BaRhGe3 (I4mm) by DFT (r2SCAN) => formation energy -0.6 eV/atom
Zr2PdSi2 (P4/mbm) by PET-OMat-S (machine-learned potential) => formation energy -0.9 eV/atom
LiSb3O4I2 (Amm2) by SevenNet-l3i5+D3(BJ) (machine-learned potential) => formation energy -1.3 eV/atom
Ta2Mo2CN (Imm2) by hybrid DFT (HSE06) (remark: doubtful: it includes the strain energy of another functional's geometry) => formation energy -0.5 eV/atom
ordered Hf0.5Ti0.5WO4 (Cmmm) by DFT (r2SCAN) => formation energy -2.8 eV/atom
TaRu5Al4 (P4/mmm) by WC => formation energy -0.6 eV/atom
Cu2CdSiTe3S (Cm) by DFT-PBEsol => formation energy -0.2 eV/atom
Na2GeClBr3 (Immm) by DFT-PBEsol => formation energy -1.2 eV/atom
Ir2RhCo2 (Cmcm) by hybrid DFT (HSE06) (remark: doubtful: the cell isn't fully relaxed) => formation energy -0.1 eV/atom
Zr2Ti4CuAgN2 (I4/mmm) by rev-vdW-DF2 (remark: doubtful: it includes the strain energy of another functional's geometry) => formation energy -0.9 eV/atom
CdPbSn2S3Se (Pm) by DFT-PBEsol => formation energy -0.5 eV/atom
TaPt2Se2S3Te (Cm) by HSE06+D3(BJ) => formation energy -0.6 eV/atom
ordered AlAs0.4Sb0.6 (R3m) by hybrid DFT (HSE06) => formation energy -0.4 eV/atom
In2Al2As3Bi (Amm2) by DFT-PBEsol => formation energy -0.2 eV/atom
AuCuIn2O4 (P-6m2) by LAK => formation energy -1.5 eV/atom
ZnSnP2 (R3m) by hybrid DFT (HSE06) => formation energy -0.2 eV/atom; vs experiment: ZnSnP2 (I-42d): formation enthalpy = -86.6 kJ/mol